First-principles data

| Crystal | Functional | Remark | Result |
|---|---|---|---|
| CH3C(CH3)CH3* → CH3C(CH2)CH3* + H* on Ru(10-11) | optB88-vdW//rev-vdW-DF2 | the same calculation in rev-vdW-DF2 missed its lab check | energy barrier for the surface reaction from the adsorbed initial state 0.12 eV |
| CH3CHCHCCH* → CH3CCHCCH* + H* on Mo(321) | rev-vdW-DF2 | this method missed its lab check | energy barrier for the surface reaction from the adsorbed initial state 0.41 eV; energy of the activated complex relative to the reactant in the gas phase -4.21 eV |